Simulation summary

We ran HSE06 on Ge on Si's site next to interstitial Cu in alpha-quartz SiO2 [P3221] (charge +2, spin 1/2, about C1 symmetry, nucleus: O with 2 Si at 1.68 to 1.69 Å and 1 Cu at 1.90 Å, 1.9 Å from the atom with the most spin) and found that its principal ¹⁷O hyperfine value (smallest in size) is -19.5 MHz, its principal ¹⁷O hyperfine value (middle in size) is -19.5 MHz, its principal ¹⁷O hyperfine value (largest in size) is -49.6 MHz and its core-polarization part of the isotropic ¹⁷O hyperfine coupling is 6.96 MHz.
When diffusion of the pair of substitutional Sb and a vacancy on Si sites along the (113) twin boundary in C54 TiSi2 (with a the shortest axis and c the longest) is calculated with RPBE (remark: not checked against measurements), the segregation energy from the same defect in bulk TiSi2 (negative if bound) is -2.33 eV.
When the (F(O)–Ti(Zr)) defect complex in monoclinic ZrO2 [P21/c] (charge +1, on the O site with 3 Zr at 2.05 to 2.16 Å, atom: F with 1 Ti at 2.14 Å, 2 Zr at 2.21 to 2.30 Å and 5 O at 2.48 to 2.75 Å, part of the defect) is calculated with r2SCAN, the Bader charge of F (ground state) is -0.79 e.
We ran LAK on r²SCAN geometries on a Ga atom (bonded to 4 O; 3.44 Å from the defect) at interstitial H (charge -1; as a hydroxyl; nearest metals Zn at 2.6 Å, In at 2.7 Å, Ga at 3.4 Å, Ga at 3.5 Å and Zn at 3.6 Å) in amorphous InGaZnO4 of low density (5.24 g/cm³) (remark: such values missed their lab check; a learned potential made the glass; metals trap two of the electrons, and in HSE06 such forms are almost never as stable as charge +1; includes a lasting rearrangement of the glass; the sign means little, as η is near 1) and found that its quadrupole coupling C_Q of ⁷¹Ga is 17.8 MHz.
We ran r²SCAN+rVV10 on rev-vdW-DF2 geometries on an ordered monolayer of the phosphonic acid C6H7O3P (R-PO(OH)2 → RPO3H* + ½ H2, R = phenyl) on pristine (111) facet of Pt (remark: not checked against measurements; a small difference, which magnifies errors) and found that its reaction energy per added molecule (on going from 3.75 to 4.28 per nm², negative if favourable) is -1.3 eV.
When the (W(Hf)–Y(Hf)) defect complex in m-HfO2 (charge 0, spin 1/2, about C1 symmetry, nucleus: W with 7 O at 1.92 to 2.22 Å, part of the defect and with the most spin) is calculated with HSE06 (remark: transition-metal guests' couplings missed their lab check; the orbital term is left out, and may be large; the isotropic part lacks core polarization; in a test radical the isotropic part was over 25% off the all-electron value), the axial ¹⁸³W hyperfine coupling b (A∥ = a + 2b) is 37.3 MHz.
When the reaction Sc(N(CH3)2)3(g) + 3/2 Si2Cl6(g) → ScSi(s) + 2 SiCl4(g) + 3 CH3NCH2(g) + H2(g) + HCl(g) is calculated with optB88-vdW//rev-vdW-DF2 (remark: this method missed its lab check, putting depositions too far uphill), the electronic reaction energy is 3.63 eV, the reaction free energy with each gas at 1 bar (200 °C) is 0.25 eV, the reaction free energy with each gas at 1 bar (300 °C) is -0.34 eV and the reaction free energy with each gas at 1 bar (400 °C) is -0.94 eV.
When one impact of a neutral 5 eV F atom on clean (100) surface of silicon with buckled dimers in a p(2×2) arrangement (normal incidence, aimed 0.1 Å from the topmost Si atom, impact parameters 0.10 Å to top-layer Si and 1.82 Å to Si lying 1.4 Å below the top, slab temperature 0 K, depth measured from the topmost host atom (negative above it)) is calculated with r²SCAN molecular dynamics (remark: the total energy wasn't well conserved; one trajectory, not a mean), the kinetic energy of the projectile (at 1.2 fs) is 5.95 eV, the kinetic energy of the projectile (at 9.1 fs) is 6.68 eV, the kinetic energy of the projectile (at 16.4 fs) is 8.64 eV, the kinetic energy of the projectile (at 22.9 fs) is 8.21 eV, the kinetic energy of the projectile (at 26.1 fs) is 1.07 eV and the kinetic energy of the projectile (at 51.6 fs) is 0.07 eV.